amorphous InGaZnO4, O atom (bonded to 1 In, 1 Ga and 1 Zn; 2.52 Å from the defect) at interstitial H (charge +1; as a hydroxyl; nearest metals Zn at 2.3 Å, Zn at 2.3 Å, Zn at 2.5 Å, In at 2.6 Å and Ga at 2.9 Å) | LAK on r2SCAN geometries (remark: such values missed their lab check; a learned potential made the glass) | quadrupole coupling C_Q of ¹⁷O: 5.07 MHz